{"compound": "HgZnS2", "space_group": "Pmn21", "system": "interstitial Hg", "method": "r2SCAN with HSE06 band edges", "remark": "further charges may be stable", "E(0/2+) - E_VBM [eV]": 1.31, "E_CBM - E(0/2+) [eV]": 0.18}